Simulation summary

| Compound | Symmetry | System | experiment | Method | Remark | Result |
|---|---|---|---|---|---|---|
| MgAu5Al | P4/mmm | Au-site Ag (12-fold site), 1 in 20 | - | r²SCAN | - | a-axis lattice constant 4.221 Å; lattice parameter c 6.992 Å; avg. dopant–NN distance (12 neighbors) 2.931 Å; change in average atomic volume 0.055 % |
| Pt5Zn2Al | Pbam | Pt-site Pd (next to 1 Al, 7 Pt and 4 Zn), 1 in 20 | - | r²SCAN | - | a-axis lattice constant 5.412 Å; b-axis lattice constant 10.63 Å; lattice parameter c 4.029 Å; avg. dopant–NN distance (12 neighbors) 2.757 Å; change in average atomic volume -0.117 % |
| (100)-oriented CaMgAuAl surface | C2/m | 10.3 Å film | - | TASK | doubtful | density of states within about 0.2 eV of the Fermi energy 0.301 states/eV per atom |
| ordered Ga0.75Al0.25N | R3m | N-site As (site 4 of 4), 1 in 16 | Ga0.75Al0.25N (alloy, amorphous): optical gap = 4.1 eV (film, from transmission cutoff near 300 nm, UV-visible transmission) | r²SCAN | - | calculated max. energy gap near EF 1.184 eV; calculated HOMO-LUMO gap 1.184 eV |
| Hf2S3Te | C2/m | - | - | HISS+SOC | - | calculated smallest direct gap 0.829 eV |
| Mg2Zn4S5Te | Cm | - | - | PBEsol | - | V/N 21.7 A^3/atom |
| ordered Mg0.25Cd0.75S0.25Se0.75 | Cm | - | - | r²SCAN | - | V/N 27.3 A^3/atom |
| (100)-oriented LaRhNiSnAs surface | P4/nmm | 4.3 Å film | - | HSEsol | - | density of states within about 0.2 eV of the Fermi energy 0.533 states/eV per atom |